Simulation summary

[HSE06 on r2SCAN geometries] amorphous InGaZnO4 generated with a cooling rate of 3 K/ps, Zn atom (bonded to 4 O; 3.60 Å from the defect) at an O vacancy holding one H (charge -1; as H on metal; the missing O was bonded to 2 Ga and 1 Zn; nearest metals Ga at 1.6 Å, Zn at 1.7 Å, Ga at 2.1 Å, Ga at 3.1 Å and Zn at 3.5 Å) (remark: such values missed their lab check; a learned potential made the glass; it may ionize in a larger cell; metals trap two of the electrons, and in HSE06 such forms are almost never as stable as charge +1): zinc-67 quadrupolar coupling C_Q = -19.5 MHz